Cu_Si in diamond cubic Si (charge 0, spin 1/2, about Cs symmetry, nucleus: Si with 3 Si at 2.32 to 2.39 Å and 1 Cu at 2.33 Å, 3.67 Å from the atom with the most spin) was studied in DD-PBE0 on HSE06 geometries (remark: not the lowest state that a search found; not HSE06's ground state; may be spin-contaminated; sensitive to the k-mesh), where its integrated spin magnetization in the atom's Voronoi volume equals -0.049 electrons.
the aqueous reaction of the singlet octahedral complex [ScF4(H2O)2]⁻ to give the singlet trigonal-bipyramidal complex [ScF4(H2O)]⁻ (balanced by liquid water) was studied in ωB97M-V/SMD//B3LYP-D4 with no outer waters (remark: not checked against measurements), where its standard-state Gibbs free energy change (25 °C) equals 8.7 kJ mol⁻¹.
Within PBE0-D3(BJ)//ωB97X-D3(BJ), gaseous LaBr2 (name: lanthanum dibromide) is found to have a vertical ionization energy of 6.02 eV.
Within HSE06 + Boltzmann transport with a constant mean free path, Hf3Ge2 in P4/mbm (r2SCAN structure) (remark: not checked against measurements) is found to have a transverse orbital magnetoresistance ratio averaged over three axes for field times mean free path of 100 T nm of 0.59 %, a transverse orbital magnetoresistance ratio averaged over three axes for field times mean free path of 1000 T nm of 23 %, an orbital magnetoresistance with field parallel to current (average of three axes, B times mean free path = 100 T nm) of 0.32 % and an orbital magnetoresistance with field parallel to current (average of three axes, B times mean free path = 1000 T nm) of 6.9 %.
In experiments on Si2V (P6222), the work function is 3.2 eV (298 K). The (11-20) surface plane of Si2V in P6222, #180 (outer planes as cut: V2Si2/Si2/VSi2/V2Si4 at depths of 0.0/0.1/1.2/2.3 Å) was studied in rev-vdW-DF2 (remark: not checked against measurements), where its E_vac − E_F equals 4.5 eV.
The (P_Si–H_i) defect complex in N2OSi2 in Cmc21, #36 (charge +1, spin 1/2, about C1 symmetry, nucleus: N with 3 Si at 1.71 to 1.74 Å, 2.54 Å from the atom with the most spin) was studied in r2SCAN on HSE06 geometries (remark: this charge is never the stable one; in a test radical the isotropic part was over 25% off the all-electron value), where its ¹⁴N Fermi contact hyperfine constant equals 7.72 MHz and its axial part b of the ¹⁴N hyperfine interaction (A∥ = a_iso + 2b) equals 2.34 MHz.
An O atom (neighbours Ga at 1.82 Å (which has 4 O), Ga at 1.90 Å (3 O), Ga at 1.90 Å (4 O); 2.93 Å from the defect) at an O vacancy holding one H (charge 0; as H on metal; the missing O was bonded to 3 Ga; nearest metals Ga at 1.6 Å, Ga at 1.9 Å, Ga at 2.1 Å, Ga at 3.6 Å and Ga at 3.6 Å) in amorphous GaZnO_x (Ga/Zn = 2/1) was studied in HSE06 on r2SCAN geometries (remark: a learned potential made the glass; this form is never the stable one in HSE06), where its s-orbital spin population in the atom's PAW sphere equals 0.010 electrons and its l = 1 projected spin population in the atom's PAW augmentation sphere equals 0.074 electrons.
A Zn atom (neighbours O at 1.88, 1.91, 1.98 and 2.22 Å; nearest metal Zn at 2.93 Å; 3.91 Å from the defect) at interstitial H (charge +1; as a hydroxyl; nearest metals Zn at 2.5 Å, Ga at 2.5 Å, In at 2.6 Å, Zn at 2.6 Å and In at 2.9 Å) in amorphous InGaZnO4 was studied in LAK ΔSCF on r2SCAN geometries (remark: not checked against measurements; a learned potential made the glass; includes a lasting rearrangement of the glass; without the cell's charged background, about 0.2 eV higher per unit of positive charge), where its Zn 2p core-level binding energy shift relative to the Zn average in the defect-free film equals -0.07 eV.